## trigonal bismuth telluroiodide (BiTeI) (No. 156), at 300 K
r2SCAN+rVV10 results
a-axis lattice thermal conductivity of a single 100 nm grain: 2.2 W/(m·K)
κ_L along b in a single 100 nm grain: 2.2 W/(m·K)
lattice thermal conductivity along the c axis within a single 100 nm grain: 0.47 W/(m·K)

## orthorhombic SrCa3Ge2 (No. 26), holes in the valence band
HSE06+SOC results
300 K Seebeck coefficient when doped to 1e+18 carriers per cubic centimeter: 471 μV/K
300 K Seebeck coefficient when doped to 1e+19 carriers per cubic centimeter: 278 μV/K
300 K Seebeck coefficient when doped to 1e+20 carriers per cubic centimeter: 116 μV/K
300 K Seebeck coefficient when doped to 1e+21 carriers per cubic centimeter: 35 μV/K